Formula & Space group & Case & Functional & Remark & top zone-centre optical mode [cm-1] \\
\hline
Fe3Co3Pd2 & Fmmm & - & EAM (force field) & without LO-TO splitting & 270 \\
WNi7 & P-6m2 & - & r²SCAN & without LO-TO splitting & 299 \\
CsScH2P2O8 & P21/c & +4.5% uniaxial strain along [100], other dimensions held & GGA-PBEsol & without LO-TO splitting & 3447 \\
Ge$_2$LuPd$_5$ & #71 & - & PET-OMat-S (machine-learned potential) & without LO-TO splitting & 265 \\
Fe$_3$In$_4$Mn & #123 & - & MACE-MPA-0 (machine-learned potential) & without LO-TO splitting & 195 \\
hexagonal Ti$_4$PbSb & P$\bar{6}$m2 & - & SevenNet-l3i5 (machine-learned potential) & without LO-TO splitting & 249 \\
MgZnLa2Ge2 & Immm & - & GGA-PBEsol & without LO-TO splitting & 257 \\
NbNi$_2$Si$_{10}$TaTi$_2$ & #139 & - & SevenNet-l3i5 (machine-learned potential) & without LO-TO splitting & 486 \\